DFT results

r2SCAN with HSE06's shift predicts that amorphous La17.6Ti10.9Nb6.7O64.9 (remark: a learned potential made the glass) has a calculated Tauc gap of 4.68 eV and a refractive index at 633 nm of 2.139.

r2SCAN with HSE06's shift gives amorphous Si–Y–Al–O–N (23.1 at.% Si, 12.4 at.% Y, 5.8 at.% Al, 29.4 at.% O and 29.4 at.% N) (remark: a learned potential made the glass) a calculated Tauc gap of 4.49 eV and a refractive index at 633 nm of 1.955.

r2SCAN with HSE06's shift gives amorphous B16.4Al12.6Si9.2O61.8 (remark: a learned potential made the glass) a calculated Tauc gap of 6.89 eV and a refractive index at 633 nm of 1.533.

r2SCAN+rVV10 gives amorphous Hf19.1Ti7.8Ta5.5O67.6 (remark: a learned potential made the glass) a density of 7.995 g/cm³, a Young's modulus of 137 GPa, a mean coordination of the cations of 6.28, a mean bond length of 2.054 Å and a formation energy of -3.49 eV/atom.

r2SCAN predicts that amorphous FeB (atomic ratio Fe:B = 65:35) (remark: a learned potential made the glass) has a density of 7.034 g/cm³, a mean coordination of 11.8, a mean bond length of 2.376 Å and a formation energy of -0.0443 eV/atom.

r2SCAN+rVV10 predicts that amorphous Zn78Ga22 oxide (remark: a learned potential made the glass) has a density of 5.361 g/cm³, a Young's modulus of 88.7 GPa, a mean coordination of the cations of 4.18, a mean bond length of 1.961 Å and a formation energy of -1.65 eV/atom.

r2SCAN with HSE06's shift gives amorphous SiCN:H (20 at.% Si, 15 at.% C, 15 at.% N and 50 at.% H, mass density 2.210 g cm⁻³) (remark: a learned potential made the glass; this method failed a lab check: refractive index) a refractive index at 633 nm of 2.055.

r2SCAN+rVV10 gives amorphous Hf68Al17Si15 oxynitride with 50% N (remark: a learned potential made the glass) a density of 8.105 g/cm³, a Young's modulus of 158 GPa, a mean coordination of the cations of 5.31, a mean bond length of 2.051 Å and a formation energy of -2.49 eV/atom.

r2SCAN gives amorphous FeCoB (atomic ratio Fe:Co:B = 78:12:10) (remark: a learned potential made the glass) a density of 7.624 g/cm³, a mean coordination of 12.5, a mean bond length of 2.527 Å and a formation energy of 0.0717 eV/atom.

r2SCAN with HSE06's shift gives amorphous Si–B–O–N (33.8 at.% Si, 6.9 at.% B, 21.9 at.% O and 37.4 at.% N) (remark: a learned potential made the glass) a calculated Tauc gap of 4.93 eV and a refractive index at 633 nm of 1.838.

r2SCAN with HSE06's shift predicts that amorphous GeAsSbTe (atomic ratio Ge:As:Sb:Te = 27:23:18:32) (remark: a learned potential made the glass; this method failed a lab check: Tauc gap, between like materials) has a calculated Tauc gap of 0.416 eV.

r2SCAN with HSE06's shift gives amorphous GeSe (remark: a learned potential made the glass) a refractive index at 1550 nm of 3.553.